Computed values

Sr3Te2S (P-3m1) by r2SCAN+rVV10 -> isochoric specific heat at 298 K 0.264 J/(g K)
VCaTeO6 (#163) by r2SCAN meta-GGA -> isochoric specific heat at 298 K 0.525 J/(g K)
ordered Cd0.25Zn0.75Se (#115) by r2SCAN+rVV10 -> isochoric specific heat at 298 K 0.304 J/(g K)
RhOF (Pmmn) by r2SCAN+rVV10 -> isochoric specific heat at 298 K 0.406 J/(g K)
ZnV3O7 (P-1) by r2SCAN+U -> isochoric specific heat at 298 K 0.615 J/(g K)
SmCrS3 (Pnma) by r2SCAN meta-GGA -> isochoric specific heat at 298 K 0.376 J/(g K)
MnNa2Cl4 (#55) by r2SCAN+U -> isochoric specific heat at 298 K 0.686 J/(g K)
Na2CrCl4 (P21/c) by r2SCAN+U -> isochoric specific heat at 298 K 0.690 J/(g K)
PdAg2F5 (#15) by r2SCAN meta-GGA -> isochoric specific heat at 298 K 0.427 J/(g K)
PtK2Se2 (#71) by r2SCAN+rVV10 -> isochoric specific heat at 298 K 0.278 J/(g K)
Mg2Te3 (#15) by r2SCAN+rVV10 -> isochoric specific heat at 298 K 0.277 J/(g K)
Mn2GeSe4 (I-42m) by r2SCAN+rVV10 -> isochoric specific heat at 298 K 0.330 J/(g K)